{"compound": "Ru2CoNi3 (11-20)", "space_group": "P3m1, no. 156", "system": "3.9 Å thick", "method": "r²SCAN", "remark": "doubtful: it includes the strain energy of another functional's geometry", "surface energy γ [J/m^2]": 2.58}
{"compound": "Ti5GeSb2 (101)", "space_group": "I4/mcm, no. 140", "system": "11.5 Å thick", "method": "PET-OMat-S (machine-learned potential)", "surface energy γ [J/m^2]": 1.34}